Calculated properties

r²SCAN predicts that S on O's site in monoclinic HfO2 [P21/c] (charge +2, at a 3-fold site of O, C1 symmetry) has a S–O bond length at the defect of 1.713 Å and a net μ_spin of 0 μ_B.